Computed values

Crystal, Theory, Remark, Result
GaP(110) on a SnTe(110) substrate, r2SCAN+rVV10, -, work of separation 0.50 J m⁻²; shortest interatomic distance across the interface 2.54 Å; interfacial dipole 0.49 eV
Nb3Se4(10-10) on a LaBi(100) substrate, r2SCAN+rVV10, -, work of separation 1.14 J m⁻²; shortest interatomic distance across the interface 3.11 Å; contact potential difference -0.33 eV
ZrGe2(010) on a Sb2Se3(100) substrate, r2SCAN+rVV10, this method failed a lab check: work of separation, work of separation 1.21 J m⁻²
Cr(110) on B-ended Mo2B(001) (CuAl2 structure), r2SCAN+rVV10, this method failed its lab check, work of separation 5.02 J m⁻²; work of adhesion W_ad (at most 2γ_metal) 5.02 J m⁻²
NiAl(110)/tungsten carbide-structured MoC(10−10), r2SCAN+rVV10, -, work of separation 3.98 J m⁻²; work of adhesion W_ad (at most 2γ_metal) 3.98 J m⁻²; contact angle 7 deg; interface distance d_int 1.58 Å
NdSF(001) on a RbNdSe2(10-11) substrate, r2SCAN+rVV10, -, work of separation 0.26 J m⁻²; shortest interatomic distance across the interface 3.13 Å; interfacial dipole 1.63 eV
SrTiO3(100) on a ZnAs2(100) substrate, r2SCAN+rVV10, -, work of separation 0.63 J m⁻²; shortest interatomic distance across the interface 2.01 Å; interfacial dipole -0.42 eV
Pb(111)/Ca-terminated orthorhombic perovskite-structured CaSnO3(010), r2SCAN+rVV10, this method failed a lab check: a work of adhesion's change between two substrates, work of separation 0.58 J m⁻²; work of adhesion W_ad (at most 2γ_metal) 0.58 J m⁻²; contact angle 76 deg